First-principles data

## uncovered (110) face of molybdenum, band of the symmetric Mo-Si stretch of SiH bonded to three Mo (one mode per cell) at the reacting site before the step Cl* + SiH3* → SiH3Cl (earlier: SiH3Cl dissociates at its bond to Cl), 1.1 nm² per periodic cell
rev-vdW-DF2 results
mean length of the bonds involved in the stretch: 2.549 Å

## α-cristobalite SiO2(101) with 4.9 single silanols per nm², band of the O-H stretch of OH bonded to Si and Zr (one mode per cell) at the reacting site before the step Zr-O-H* + Hf(NMe2)4 → Zr-O-Hf(NMe2)3* + HNMe2 (earlier: ZrCl4 binds at O-H and loses Cl as HCl, then H2O replaces the grafted group's Cl with OH, releasing HCl (three times)), 1.6 nm² cell
r²SCAN+rVV10 results
mean length of the bonds involved in the stretch: 0.969 Å
bond-projected interatomic force constant in Cartesian coordinates: 46.5 eV/Å²

## amorphous InGaZnO4 slab bearing 6.9 OH per square nanometer of surface, band of the Ga-O stretch of OH bonded to Ga (one mode per cell) at the reacting site after the step O-SiH2(NEt2)* + H2O → O-SiH2(OH)* + HNEt2 (earlier: SiH2(NEt2)2 binds at O-H and loses NEt2 as HNEt2), 1.2 nm² per periodic cell
DFT-PBEsol results
remark: one small patch, and a learned potential made the glass; the product may have lower forms
mean length of the bonds involved in the stretch: 1.838 Å

## hydroxylated α-Al2O3(0001), with 15.3 bridging OH per nm², band of the O-H stretch of OH bonded to two Al (the higher in wavenumber of 2 such; 2 modes per cell) at the reacting site before the step O-H* + HfBr4 → O-HfBr3* + HBr, 1.4 nm² cell
DFT-PBEsol results
mean length of the bonds involved in the stretch: 0.968 Å

## clean (100) face of germanium with p(2×2)-ordered buckled dimers, band of the symmetric C-H stretch of CH3 bonded to N (5 modes per cell) at the reacting site after the step Hf(NMe2)4 → Hf(NMe2)3* + NMe2*, 1.3 nm² per periodic cell
r²SCAN+rVV10 results
remark: the product may have lower forms
mean length of the bonds involved in the stretch: 1.099 Å
bond-projected interatomic force constant in Cartesian coordinates: 28.2 eV/Å²

## uncovered (0001) face of ruthenium, band of the symmetric W-F stretch of F bonded to Ru and W (one mode per cell) at the reacting site after the step WF6 → WF5* + F*, 1.0 nm² per periodic cell
rev-vdW-DF2 results
remark: the product may have lower forms
mean length of the bonds involved in the stretch: 1.984 Å

## bare TiN(100) surface with no adsorbates, band of the antisymmetric Ti-N stretch of N bonded to Mo and five Ti (mixed with the N-Mo stretch of Mo bonded to Cl, N and two O; the higher in wavenumber of 2 such; one mode per cell) at the reacting site after the step MoO2Cl2 → MoO2Cl* + Cl*, 1.2 nm² per periodic cell
rev-vdW-DF2 results
remark: the product may have lower forms
mean length of the bonds involved in the stretch: 2.111 Å

## clean Si(111)-2×2 with adatoms, band of the antisymmetric Ge-H stretch of GeH3 bonded to Si (4 modes per cell) at the reacting site after the step Ge2H6(g) → GeH3* + GeH3* (at an adatom and the nearest rest atom (bare Si and bare Si)), 1.5 nm² cell
r²SCAN+rVV10 results
remark: the product may have lower forms
mean length of the bonds involved in the stretch: 1.530 Å
bond-projected interatomic force constant in Cartesian coordinates: 15.6 eV/Å²

## (0001) face of beta-Si3N4 carrying 6.0 NH2 sites and 6.0 NH sites per nm², band of the Si-N stretch of NH2 bonded to Si (2 modes per cell) at the reacting site after the step N-H* + Si(nPr)(OMe)3 → N-Si(nPr)(OMe)2* + MeOH, 1.5 nm² per periodic cell
DFT-PBEsol results
remark: the product may have lower forms
mean length of the bonds involved in the stretch: 1.730 Å

## iridium(111) carrying a quarter monolayer of oxygen in fcc hollows, (2×2), band of the Ru-C stretch of CH bonded to two C and Ru (mixed with the skeletal bend at C bonded to three C and Ru; skeletal bend at CH bonded to two C and Ru; 5 modes per cell) at the reacting site after the step Ru(EtCp)2 → C14H17Ru* + H* (Ru(EtCp)2 dissociates at a C-H bond of an ethyl's CH3), 1.0 nm² per periodic cell
DFT-PBEsol results
remark: the product may have lower forms
mean length of the bonds involved in the stretch: 2.165 Å

## diamond(111), with one H on each top C atom, band of the antisymmetric Si-C stretch of CH3 bonded to Si (2 modes per cell) at the reacting site after the step C-H* + SiMe3(NMe2) → C-SiMe3* + HNMe2, 0.9 nm² cell
DFT-PBEsol results
remark: the product may have lower forms
mean length of the bonds involved in the stretch: 1.902 Å

## clean Si0.25Ge0.75(001) with the 2×1 reconstruction, band of the Si-H stretch of SiH bonded to two Ge and Si (one mode per cell) at the reacting site after the step BH3(g) → BH2* + H* (at the two atoms of one dimer (bare Si and bare Si)), 2.5 nm² per periodic cell
rev-vdW-DF2 results
remark: the product may have lower forms
mean length of the bonds involved in the stretch: 1.514 Å